Simulation summary

Neutral antisite Sb on the Ge sublattice in a sheet of GeSb2Se2Te2 (supercell size: 28 atoms, reference: pure elements) was studied in rVV10, where its defect formation energy equals 0.13 eV.

Within revPBE+D3, neutral antisite Te on the Se sublattice (site 2 of 2) in Cd3SeTe2 (P3m1) (supercell size: 36 atoms, reference: pure elements) is found to have a defect formation energy of 0.45 eV.

Within r2SCAN+D3(BJ), a neutral native In interstitial in ordered In0.75Ga0.25N (R3m) (supercell size: 32 atoms, reference: pure elements) is found to have a defect formation energy of 6.09 eV.

Neutral antisite Au on the Bi sublattice in Au2Bi (Fd-3m) (24-site supercell, μ_Bi at the Bi-rich limit) was studied in optB86b-vdW (remark: doubtful: it includes the strain energy of another functional's geometry), where its defect formation energy equals 1.21 eV.

A neutral Ge-site vacancy (site 5 of 6) in ordered Ge0.75Si0.25 (P3m1) (32-site supercell, μ_Ge at the Ge-rich limit) was studied in PET-MAD-S 1.6 (machine-learned potential), where its defect formation energy equals 2.64 eV.

Within PBE, a neutral native C interstitial in Nb2SC MAX phase (supercell size: 32 atoms, reference: pure elements) (remark: doubtful: it includes the strain energy of another functional's geometry) is found to have a defect formation energy of 4.09 eV.

Within PET-OMat-S (machine-learned potential), neutral antisite Y on the Sc sublattice (site 1 of 2) in YSc2InN4 (I-4m2) (supercell size: 32 atoms, reference: pure elements) is found to have a defect formation energy of 0.40 eV.

A neutral native O interstitial in ScBi2FeO6 (R3) (supercell size: 30 atoms, reference: pure elements) was studied in r2SCAN+rVV10 (remark: not the ground state; doubtful: it includes the strain energy of another functional's geometry), where its defect formation energy equals 1.79 eV.

Within PBE, a neutral native Sn interstitial in ordered Ge0.75Sn0.25 (P3m1) (32-site supercell, μ_Ge at the Ge-rich limit) is found to have a defect formation energy of 0.71 eV.

Within PBEsol, a neutral Sn-site vacancy in ordered Sn0.25Si0.75 (Pmma) (32-site supercell, μ_Si at the Si-rich limit) (remark: doubtful: it includes the strain energy of another functional's geometry) is found to have a defect formation energy of 1.26 eV.

Within PBEsol, a neutral Si-site vacancy (site 3 of 5) in SnSi5C6 (P3m1) (supercell size: 48 atoms, reference: pure elements) is found to have a defect formation energy of 6.92 eV.

Within PET-MAD-S 1.6 (machine-learned potential), a neutral C interstitial in ordered Hf0.5Zr0.5Mo2 (F-43m) (supercell size: 24 atoms, reference: pure elements) is found to have a defect formation energy of 0.46 eV.

Within LDA, a neutral N-site vacancy (next to 3 Al and 1 Ga) in YGaAl2N4 (P3m1) (supercell size: 32 atoms, reference: pure elements) (remark: doubtful: it includes the strain energy of another functional's geometry) is found to have a defect formation energy of 5.20 eV.

Within PBEsol, a neutral B interstitial in elemental ruthenium (Fm-3m) (supercell size: 36 atoms, reference: pure elements) is found to have a defect formation energy of -0.21 eV.

Within MS2, a neutral Se-site vacancy (site 3 of 5) in Cd6Se5Te (P1) (supercell size: 24 atoms, reference: pure elements) (remark: doubtful: it includes the strain energy of another functional's geometry) is found to have a defect formation energy of 2.75 eV.

A neutral Cu-site vacancy in AlCu (P-6m2) (36-site supercell, μ_Cu at the Cu-rich limit) was studied in PET-MAD-S 1.6 (machine-learned potential), where its defect formation energy equals 0.79 eV.

Within PET-OMat-S (machine-learned potential), a neutral Ge-site vacancy (site 4 of 5) in ordered Si0.5Ge2.5N4 (Pm) (supercell size: 28 atoms, reference: pure elements) is found to have a defect formation energy of 8.91 eV.

Within r2SCAN, neutral antisite Si on the Sn sublattice in ordered Si0.5Ge0.25Sn0.25 (P3m1) (supercell size: 36 atoms, reference: pure elements) is found to have a defect formation energy of -0.38 eV.

Neutral antisite Ta on the Nb sublattice (site 1 of 3) in TaNb5N6 (Pmm2) (supercell size: 24 atoms, reference: pure elements) was studied in revPBE (remark: doubtful: it includes the strain energy of another functional's geometry), where its defect formation energy equals 0.06 eV.

Within LDA, a neutral O-site vacancy in potassium tetraoxorhenate(VII) (C2/c) (supercell size: 24 atoms, reference: pure elements) (remark: doubtful: it includes the strain energy of another functional's geometry) is found to have a defect formation energy of 4.52 eV.

A neutral Si vacancy (next to 4 Ge, 5 Mo and 1 Si) in WMo3Ge4Si4 (P4mm) (24-atom cell, from the pure elements) was studied in PBE, where its defect formation energy equals 2.30 eV.

Within LDA, a neutral La-site vacancy in KLaC4 (C2) (supercell size: 24 atoms, reference: pure elements) (remark: doubtful: it includes the strain energy of another functional's geometry) is found to have a defect formation energy of 5.98 eV.

Within MACE-MPA-0 (machine-learned potential), a neutral Ga-site vacancy (next to 4 P) in ordered GaP0.75As0.25 (Amm2) (supercell size: 32 atoms, reference: pure elements) is found to have a defect formation energy of 2.72 eV.

Within PBEsol, a neutral H interstitial in carborundum (P3m1) (supercell size: 40 atoms, reference: pure elements) is found to have a defect formation energy of 2.75 eV.